amorphous In-Zn-O with In:Zn = 1:5, O atom (bonded to 1 In and 3 Zn; 2.65 Å from the defect) at an O vacancy holding one H (charge -1; as H on metal; the missing O was bonded to 1 In and 3 Zn; nearest metals Zn at 1.6 Å, Zn at 1.9 Å, In at 2.1 Å, Zn at 2.5 Å and Zn at 3.1 Å) | LAK on r2SCAN geometries (remark: such values missed their lab check; a learned potential made the glass; it may ionize in a larger cell; metals trap two of the electrons, and in HSE06 such forms are almost never as stable as charge +1) | electric quadrupole coupling constant C_Q of the O-17 nucleus: -2.59 MHz
SiO₂/Si(110), Si atom (bonded to 4 Si at 2.34 to 2.37 Å; 3.8 Å from the defect's centre; 6.5 Å into the Si from the other interface) at a Si vacancy (charge 0; 8.6 Å into the Si from the interface) in a stack | r2SCAN ΔSCF on HSE06 geometries (remark: atoms' shifts narrowly missed their lab check; one small model of the interface; the frozen core made Si's shifts 12% too large in test molecules) | Si 2p core-level shift relative to the mean binding energy inside defect-free Si: -0.10 eV
4H-SiC (P6₃mc, #186), complex formed by Cl on the C site and Ti on the Si site, 4H polytype, charge +2, spin 1/2, on the quasi-cubic site of C and the quasi-cubic site of Si, about Cs symmetry, nucleus: Ti with 4 C at 1.96 to 2.34 Å, 1 Cl at 2.42 Å and 1 Si at 2.62 Å, part of the defect and with the most spin | PBEsol on HSE06 geometries | spin density integrated over the atom's Voronoi cell: 0.550 electrons
amorphous AlF3, reaction Al(py)* + 3 F* → Al vacancy + AlF3(py)(g) (py = pyridine) at a top Al atom (originally bonded to 5 F), 1.39 nm² cell | rev-vdW-DF2//r2SCAN+rVV10 (remark: not checked against measurements; one site of one small amorphous model) | desorption energy of the volatile etch product: 3.07 eV
tetragonal IrO₂ (P4₂/mnm, #136), migration of the S interstitial, at rest S takes a site of O and pushes that atom out, in the fastest direction, along [001], under 1 bar each of H2S and H2, as if the solution stayed dilute and no compound formed | r2SCAN + harmonic transition-state theory (remark: not checked against measurements) | log₁₀[Φ/(atoms m⁻¹ s⁻¹)] at 100 °C: -60.8 | log₁₀[Φ/(atoms m⁻¹ s⁻¹)] at 400 °C: -25.0 | log₁₀[Φ/(atoms m⁻¹ s⁻¹)] at 800 °C: -8.2
α-SiO₂(0001) (quartz) with 9.7 geminal Si–OH per nm², one impact of a neutral 50 eV Ar atom, incident along the normal, aimed at a point 0.1 Å from the highest Si atom, on a line that passes 1.36 Å from O at the top and 1.42 Å from O 0.2 Å below the top, slab at 0 K, depths below the host's highest atom, negative above it | r2SCAN molecular dynamics (remark: one trajectory, not a mean) | depth of the projectile at t = 36 fs: -0.11 angstrom | depth of the projectile at t = 59.4 fs: -0.53 angstrom | depth of the projectile at t = 82 fs: -1.03 angstrom | depth of the projectile at t = 104.8 fs: -1.56 angstrom | depth of the projectile at t = 127.7 fs: -2.10 angstrom | depth of the projectile at t = 149.6 fs: -2.63 angstrom
hexagonal GaN, complex formed by Be on the Ga site and P on the N site, charge 0, Cs symmetry, local vibrational mode: the 3rd highest of 6, mostly of atoms other than the defect's Be, in a phonon gap | DFT (r2SCAN) | kinetic energy fraction of the mode localized on a P neighbor at 2.22 Å from the defect Be: 0.55 | fraction of the mode's kinetic energy on a nearby Ga atom (larger contribution of 2 such atoms): 0.10 | fraction of the mode's kinetic energy on one N atom 1.74 Å from the defect Be atom: 0.08 | modal KE fraction (nearby Ga, lower value of 2): 0.07 | fraction of the mode's kinetic energy on one N atom 1.73 Å from the defect Be atom: 0.05 | fraction of the mode's kinetic energy localized on the defect's Be atom: 0.05
the gas-phase ligand exchange Hf(CH3)Cl3 + Al(CH3)3 → Hf(CH3)2Cl2 + Al(CH3)2Cl | ωB97M-V//ωB97X-D3(BJ) (remark: not checked against measurements) | enthalpy change from reactants to products at 298 K: 23.3 kJ/mol | ΔG_rxn (100 °C, 1 bar): 17.1 kJ/mol | ΔG_rxn (200 °C, 1 bar): 15.3 kJ/mol | ΔG_rxn (300 °C, 1 bar): 13.5 kJ/mol | ΔG_rxn (400 °C, 1 bar): 11.7 kJ/mol
product complex of the gas-phase protolysis Ta((CH3)3CN)(N(CH3)2)3 + H2O2 → Ta((CH3)3CN)(N(CH3)2)2(OOH) + HN(CH3)2, singlet | r2SCAN-D4//ωB97X-D3(BJ) (remark: not checked against measurements) | ΔH(298 K) relative to separated reactants: -133.7 kJ/mol
atomic F overlayer on CoSi(100) with mixed Co/Si termination, 5.1 F atoms/nm² | rev-vdW-DF2 (remark: this method missed its lab check on pure metals; the clean slab may be magnetic) | integral adsorption energy per F atom relative to gaseous HF − ½ H₂, negative if exothermic: -1.10 eV
bare Si0.5Ge0.5(100), with buckled dimers (p(2×2)), O atom (bonded to 2 H, and to Si of the surface) of intact adsorbed H2O, coverage 0.82 per nm² | PBEsol ΔSCF on r2SCAN+rVV10 geometries (remark: one random arrangement of the alloy) | E_B(O 1s) (adsorbate-free surface E_vac = 0, calibrated to one experimental line): 539.66 eV
decomposition of surface-bound NH₃ to surface-bound NH₂ and H on Ru(0001) with 9.8 coadsorbed CO per nm², 1.02 nm² cell | rev-vdW-DF2 (remark: this method missed its lab check on clean surfaces' barriers; any barrier to entering the layer is left out) | apparent activation barrier, referenced to the gas-phase reactant: -0.02 eV
2H-WSe2 (P63/mmc) with Cl on 6.25% of the Se sites (2.0×10²¹ cm⁻³), bulk layered crystal, periodic array of neutral dopants, at the undoped r2SCAN+rVV10 lattice, no spin-orbit coupling | HSE06 on r2SCAN+rVV10 geometries (remark: this method missed its lab check; the sampled k-points may miss some valleys) | optical effective mass of the undoped host with the same number of electrons added in a jellium background: 0.568 m0 | unscreened ħω_p (undoped host, same electron count, jellium background): 2.21 eV
RuAl(110) with 6.0 chlorine atoms per square nanometre on the terrace, etch step *RuCl3 + *Cl → RuCl4(g) (the Ru is an adatom, and takes Cl from the terrace), 1.00 nm² cell | transition-state theory on rev-vdW-DF2//r2SCAN+rVV10 (remark: not checked against measurements; its electronic state is in doubt; r2SCAN+rVV10's magnetism here may be an artefact; the products lie above the transition state; the saddle may be that of another motion) | log10 of the rate constant for crossing the barrier (in s⁻¹) at 25 °C: 9.3 | log10 of the rate constant for crossing the barrier (in s⁻¹) at 250 °C: 10.6 | log10 of the rate constant for crossing the barrier (in s⁻¹) at 600 °C: 11.3
hydroxylated MgO(111) surface (13.1 bridging OH per nm²) after substitution of 13.1 OH per nm² with Br, reaction OH(surface) + 1/2 Br2(g) → Br(surface) + 1/2 O2(g) + 1/2 H2(g), 0.92 nm² cell | rev-vdW-DF2//r2SCAN+rVV10 (remark: not checked against measurements; a rebuilt layer, which a real surface needn't reach) | mean ΔE_rxn from zero up to this coverage: 2.31 eV
amorphous InGaZnO_x (In/Ga/Zn molar ratio 2/3/1), O atom (of a hydroxyl; neighbours Ga at 1.89 Å (which has 5 O), In at 2.10 Å (6 O), Zn at 2.27 Å (5 O); H at 0.990 Å; 0.99 Å from the defect) at interstitial H (charge +1; as a hydroxyl; nearest metals Ga at 2.4 Å, Ga at 2.5 Å, Ga at 2.6 Å, In at 2.8 Å and Zn at 2.8 Å), 1 eV broadening, energy scale calibrated to ZnO's measured peak | r2SCAN with a full core hole (remark: such values missed their lab check; a learned potential made the glass) | onset energy of the oxygen K-edge NEXAFS spectrum at the 0.25 Mb level: 533.88 eV | centre of gravity of the oxygen K-edge X-ray absorption spectrum over 528–548 eV: 540.05 eV | oxygen K-edge absorption peak energy (1st of 2 peaks): 536.4 eV | energy position of oxygen K-edge XANES peak 2 of 2: 539.8 eV